GGA-PBEsol run on HfZrNbN3 (Imm2), (010) surface, 8.9 Å film finished: surface energy σ = 1.67 J/m^2
GGA-PBE run on α-PbO2-type titanium(IV) oxide, (1 0 0) surface, 6.9 Å thick finished: IP = 7.80 eV; vs measured: TiO2 (phase not stated): ionisation energy = 7.3 eV
GGA-PBE run on Li4PbSe2I2 (P4/mmm) finished: B_0 = 23 GPa
GGA-PBE run on Zn3Tl3Al2GaO12 (Cm) finished: formation energy referenced to the R3m phases of ZnTlGaO4 and ZnTlAlO4 = -1.895 meV/atom
PET-OMAD-S+D3(BJ) (machine-learned potential) run on Cs4Pb4Br11Cl (Pm) finished: Hill-averaged shear modulus G_H = 8.93 GPa, modulus of elasticity (Hill average) = 23.23 GPa, highest Gamma-point phonon wavenumber of the calculated cell = 162.1 cm⁻¹, formation energy referenced to the Pnma phases of CsPbBr3 and CsPbCl3 = 2.006 meV/atom, Hill-averaged Poisson ratio = 0.301, longitudinal wave speed c_L in a polycrystal = 2.374 km/s
GGA-PBEsol run on Zn2HfO4 (Fd-3m) finished: mean electronic dielectric constant ε_∞ = 4.528, long-wavelength index of refraction (isotropic average) = 2.128, double refraction (n_e − n_o) = 0.000
r²SCAN run on ilmenite magnesium metastannate, Na(Mg) center, 1/8 substitution (remark: doubtful: it includes the strain energy of another functional's geometry) finished: substitution energy E_sub = 4.95 eV
PBE+D3(BJ) run on InGaSSe (P3m1), 2D slab, 2-layer slab finished: average nearest-neighbour interatomic distance = 2.510 angstrom, out-of-plane distance between the outermost atoms = 13.08 angstrom, average spacing between neighboring layers = 8.158 angstrom
MACE-MPA-0 (machine-learned potential) run on AgLiTcCl6 (R3), Ni(Li) center, 1/4 substitution finished: substitution energy E_sub = 2.90 eV
GGA-PBEsol run on Cu2AsBr (P3m1), (11-20) surface, 3.5 Å film finished: average nearest-neighbour interatomic distance = 2.261 angstrom, slab thickness d between the centres of the outermost atoms = 2.665 angstrom, smallest interatomic separation = 2.226 angstrom
rev-vdW-DF2 run on CsSrBr2Cl (Pm) (remark: doubtful: the cell and its end members may not have kept one structure) finished: formation energy referenced to the Cm phases of CsSrCl3 and CsSrBr3 = 0.230 meV/atom
r²SCAN run on TiNbMo2 (Imm2), (0 1 0) surface, 8.9 Å thick finished: surface energy σ = 2.55 J/m^2
PET-OMat-S (machine-learned potential) run on zirconium disulphide (Pca2_1) finished: average volume per atom = 20.3 Å^3/atom
PW91 run on rock-salt BaO (Fm-3m), (001) surface, 8.4 Å film finished: IP = 3.03 eV; vs measured: BaO (Fm-3m): ionisation energy = 5 eV (photoemission threshold)
MACE-MPA-0 (machine-learned potential) run on CoZnAsBr (R3m), (11-20) surface, 5.3 Å thick finished: surface energy σ = 0.17 J/m^2
HSE06 run on C, N substituting for C in a sheet, under +1.5% of biaxial strain in its plane, 5.56% N (remark: doubtful: the k-mesh, or the interpolation on it, may be too coarse) finished: work function = 3.67 eV
GGA-PBEsol run on SiGe2N4 (Imma) finished: density ρ = 5.759 g/cm3, average nearest-neighbour interatomic distance = 1.902 angstrom, unit-cell parameter a = 5.705 angstrom, unit-cell parameter b = 5.731 angstrom, cell length c = 8.092 angstrom, Si–neighbour distance averaged over the 4 closest atoms = 1.908 angstrom
r2SCAN+rVV10 run on GeCrTe3 (R-3), 2D slab, 1 layer thick finished: largest atomic spin magnetic moment = 3.271 Bohr magnetons
r²SCAN run on w-boron nitride (P6_3mc) finished: calculated bandgap = 5.70 eV; vs measured: BN (hexagonal (α-BN), P63/mmc): band gap = 6.0 eV (approximate)
rev-vdW-DF2 run on SnPtS2Se2 (P2/m) finished: calculated bandgap = 0.55 eV
PBEsol+U run on Ba4Zr2HfTiO12 (I4mm), N(O) center (site 5 of 5), with 8.33% nitrogen finished: total spin moment m_s of the cell = 1 Bohr magnetons, largest atomic spin magnetic moment = 0.580 Bohr magnetons
GGA-PBE run on Pb6S3SeTe2 (P2/m), (110) surface, 11.5 Å film finished: electron affinity (EA) = 4.13 eV
MACE-MPA-0 (machine-learned potential) run on GeSiO4 (P-42_1m) finished: E_form = -2.27 eV atom⁻¹
optB88-vdW run on hafnium zirconate (Pc), neutral Hf(i) center, supercell size: 24 atoms, reference: pure elements (remark: doubtful: it includes the strain energy of another functional's geometry) finished: defect formation energy = 4.49 eV